DFT results

When Sb-doped SiGe (F-43m, 6.25% of Si sites substituted, 1.5×10²¹ cm⁻³) (neutral dopants arranged periodically in an ordered alloy, fixed undoped r2SCAN cell, without spin-orbit interaction) is calculated with r²SCAN (remark: not checked against measurements; the sampled k-points may miss some valleys), the Fermi level above the conduction band edge (undoped host with as many electrons in jellium) is 0.361 eV.
When a C self-interstitial in zinc-blende carborundum (3C polytype, charge +1, spin 1/2, about D2 symmetry, nucleus: Si with 4 C at 1.88 to 1.90 Å, 3.49 Å from the atom with the most spin, mean of 4 alike) is calculated with DD-PBE0 on HSE06 geometries (remark: the isotropic part lacks core polarization), the isotropic ²⁹Si hyperfine coupling a is -2.44 MHz and the axial ²⁹Si hyperfine coupling b (A∥ = a + 2b) is -0.34 MHz.
When one H2O molecule in amorphous SiO2 of low density (at one cell's bottleneck, centred 3.04 Å from the nearest atom of the undisturbed glass, closest contact H to O 2.51 Å) is calculated with transition-state theory on r²SCAN+rVV10 (remark: not checked against measurements; the glass is a bond-switching model; one of the path's saddles is unconfirmed, so the barrier may be too low; a lower path may be missing; uncertain by an order of magnitude or more; a real film may be far more permeable), the log10 of the permeability in mol/(m s Pa) (that cell's, dilute gas, 200 °C) is -11.3, the log10 of the permeability in mol/(m s Pa) (that cell's, dilute gas, 400 °C) is -11.9 and the log10 of the permeability in mol/(m s Pa) (that cell's, dilute gas, 900 °C) is -12.3.
We ran r²SCAN+rVV10 on rs-Al₀.₆₇Sc₀.₃₃N doped with 2.08 cation% Ti and 2.08 anion% C (zero stress, one Al₃₁Sc₁₆TiCN₄₇ special quasirandom structure (SQS)) (remark: not checked against measurements) and found that its lattice constant a is 4.220 Å.
We ran r²SCAN with half a core hole on an O atom (neighbours Ga at 1.84 Å (which has 4 O), Zn at 2.04 Å (5 O), In at 2.13 Å (6 O)) in InGaZnO₄ with an amorphous structure (pristine structure from quench run 8, 1 eV line broadening, absolute energy scale set by the measured peak of ZnO) (remark: such values missed their lab check; a learned potential made the glass) and found that its onset of the O K-edge absorption (where the cross-section reaches 0.25 Mb) is 531.48 eV, its centroid of the O K-edge absorption (over 528 to 548 eV) is 538.88 eV, its peak energy of the O K-edge absorption (1st of 2 peaks) is 534.4 eV and its peak energy of the O K-edge absorption (2nd of 2 peaks) is 537.7 eV.
We ran transition-state theory on RPBE on a single Cl adatom on Co(0001) (remark: the same calculation in r2SCAN+rVV10 missed its lab check on barriers) and found that its rate per path of hopping in the easiest direction (25 °C) is 1.1e+10 s⁻¹, its rate per path of hopping in the easiest direction (100 °C) is 3.3e+10 s⁻¹ and its rate per path of hopping in the easiest direction (250 °C) is 1.2e+11 s⁻¹.
We ran ωB97X-D3(BJ) on gaseous InMe3(thf) (name: trimethyl(tetrahydrofuran)indium) and found that its Hirshfeld charge on the In atom is 0.49 e, its Hirshfeld charge on each methyl ligand is -0.23 e and its Hirshfeld charge on the tetrahydrofuran ligand is 0.21 e.
We ran ωB97M(2)//PBE0-D3(BJ) on the gas-phase reaction Pt(OAc)2 → Pt(OAc) + OAc (remark: not checked against measurements) and found that its bond dissociation enthalpy at 298 K is 478.1 kJ/mol.
We ran HSE06 on r²SCAN geometries on an O atom (neighbours In at 2.08 Å (which has 4 O), In at 2.16 Å (4 O), In at 2.31 Å (7 O), In at 2.34 Å (5 O); 2.4 Å from the defect) at an O vacancy (charge +1; the missing O was bonded to 3 In; nearest metals In at 2.0 Å, In at 2.1 Å, In at 2.5 Å, In at 3.4 Å and In at 3.7 Å) in amorphous In2O3 (remark: a learned potential made the glass; this form is never the stable one in HSE06) and found that its net s spin on the atom (in its PAW sphere) is 0.005 electrons and its net p spin on the atom (in its PAW sphere) is 0.058 electrons.
We ran PBE0-D3(BJ)//ωB97X-D3(BJ) on the gas-phase DI process e⁻ + NbO(OH)₃ → 2e⁻ + NbO(OH)₂⁺ + OH (remark: not checked against measurements) and found that its thermochemical threshold energy at 0 K is 12.62 eV.
When an O atom (bonded to 1 Ga and 2 Zn; 3.28 Å from the defect) at an O vacancy (charge 0; the missing O was bonded to 3 In and 1 Zn; nearest metals In at 1.5 Å, Zn at 1.8 Å, In at 2.3 Å, In at 2.9 Å and Zn at 3.3 Å) in a-In–Ga–Zn–O with cation ratio In:Ga:Zn = 5:1:6 is calculated with r²SCAN (remark: not checked against measurements; a learned potential made the glass; with the core hole its sign may differ), the initial-state O 1s binding-energy shift (relative to its element's mean in the defect-free film) is 0.38 eV and the initial-state O 1s binding-energy shift (relative to the same atom without the defect) is 0.07 eV.
When O-deficient site (V_O) with added H close to the a-Al₂O₃/a-InGaZnO₄ interface (at a depth of 1.6 Å in amorphous InGaZnO₄ from interface 2) is calculated with r²SCAN (remark: one site in one model; includes a wider rearrangement of the stack; not checked against measurements), the binding energy (positive if bound) relative to a free H atom (charge +1 before and after) is 3.22 eV.
When the Mg-O pair (Mg_Si–Oᵢ) in β-trisilicon tetranitride (space group P6₃/m, no. 176) (charge -2, atom: N with 1 O at 1.51 Å, 2 Si at 1.71 Å and 1 Mg at 2.02 Å, 1.5 Å from the defect) is calculated with HSE06 ΔSCF on r²SCAN geometries (remark: such values missed their lab check), the core-level N 1s binding-energy shift (relative to the same site in the perfect crystal) is 0.04 eV and the core-level N 1s binding-energy shift (relative to the mean over N's sites in the perfect crystal) is 0.14 eV.
We ran rev-vdW-DF2 on the reaction CH2NH2* → CH2* + NH2* on W(110) (remark: not checked against measurements) and found that its reaction energy (each species adsorbed separately) is -1.07 eV.
When titanium monosilicide(100) (space group Pnma, no. 62) (outer planes as cut: Ti/Si/Si/Ti at depths of 0.0/0.9/1.4/2.3 Å, axes: 6.5 × 3.6 × 5.0 Å) is calculated with optB88-vdW//rev-vdW-DF2 (remark: not checked against measurements), the surface energy is 2.45 J/m².
When SiCl2 adsorbed on Ru(0001) is calculated with optB88-vdW//rev-vdW-DF2 (remark: the same calculation in rev-vdW-DF2 missed its lab check), the adsorption energy (negative if bound) is -3.27 eV and the formation energy (against HCl(g), SiH4(g) and H2(g)) is -3.52 eV.
We ran HSE06 on a single oxygen vacancy with 2 extra H near the amorphous SiO₂/amorphous InGaZnO₄ heterointerface (model 2) (at a depth of 1.3 Å in amorphous InGaZnO₄ from interface 2) (remark: one site in one model; shallow levels aren't counted; the passivant doesn't stay bonded at the defect) and found that its stable charge with the Fermi level at the VBM of amorphous InGaZnO4 is 4 e and its stable charge with the Fermi level at the CBM of amorphous InGaZnO4 is 2 e.
We ran ωB97M-V//r²SCAN+rVV10 on atomic Cl adsorbed on Ge(110), with one H on each top Ge atom (coverage 0.74 per nm²) (remark: not checked against measurements; a bond of the surface opens) and found that its adsorption energy (negative if bound) is -1.48 eV and its adsorption energy (against half a free Cl2 molecule) is -0.23 eV.
We ran r²SCAN+rVV10 on a shorted capacitor of polar (Pca21) Hf0.5Zr0.5O2 (001) between Zr(0001) electrodes (8 cation planes thick, ordered alloy, hcp Zr strained to fit the film, abrupt single-domain model, polarization counted from cubic fluorite) (remark: not checked against measurements) and found that its mean out-of-plane polar cation-anion offset in the bulk is 0.29 Å.
We ran optB86b-vdW on r²SCAN geometries on solute Ag atoms in tungsten silicide (space group I4/mmm, no. 139) (chemical potentials bounded by the elemental phases or spontaneous vacancy formation, competing compounds not considered) (remark: not checked against measurements; may not be converged with the cell's size; this route is in doubt) and found that its equilibrium activation energy of diffusion as an interstitial, from its most stable site (W-rich) is 7.32 eV and its equilibrium activation energy of diffusion as an interstitial, from its most stable site (Si-rich) is 6.86 eV.
We ran B2GP-PLYP-D3(BJ)//ωB97X-D3(BJ) on the gas-phase dissociative electron attachment e⁻ + CS2 → CS⁻ + S (remark: not checked against measurements) and found that its thermochemical threshold energy at 0 K is 4.62 eV.
We ran r²SCAN on r²SCAN+rVV10 geometries on a Cl atom (bonded to F) of gaseous chlorine monofluoride (ClF) (isolated molecule) and found that its Bader charge of Cl (ground state) is 0.40 e and its Bader charge of Cl (with the core hole, counting its charge) is 0.99 e.
When an O atom (bonded to 1 In, 1 Ga and 2 Zn; 3.94 Å from the defect) at interstitial H (charge -1; as H on metal; nearest metals Zn at 1.8 Å, In at 1.9 Å, Zn at 2.5 Å, In at 2.7 Å and Ga at 3.3 Å) in a-In–Ga–Zn–O with cation ratio In:Ga:Zn = 3:1:2 is calculated with r²SCAN (remark: such values missed their lab check; a learned potential made the glass; usually not the lowest form at this charge; includes a lasting rearrangement of the glass; the sign means little, as η is near 1), the quadrupole coupling C_Q of ¹⁷O is -1.98 MHz and the field-gradient asymmetry η is 0.96.
We ran rev-vdW-DF2 on an adlayer of atomic C on Ir(211) (1.09 nm² cell) (remark: the surface itself rearranges) and found that its work function (16.4 per nm²) is 5.77 eV, its mean Bader charge per adsorbate (16.4 per nm²) is -0.47 e, its work function (17.4 per nm²) is 5.83 eV and its mean Bader charge per adsorbate (17.4 per nm²) is -0.47 e.